Calculated properties

## HgAg₂SiO₄ in Pmn2₁
GGA-PBEsol results
ΔEf: -1.09 eV per atom

## Sc₂NS in R3m
r²SCAN results
basal-plane resistivity scaling figure of merit (ρ0λ): 12.52 10⁻¹⁶ Ω m²
ρλ product along [001]: 45.92 10⁻¹⁶ Ω m²

## BaPb2O3 in Immm
HSE06 results
mean atomic volume: 18.8 Å³/atom

## In₂Ni in Fm3̄m
GGA-PBEsol results
calculated band-gap energy: 0.00 eV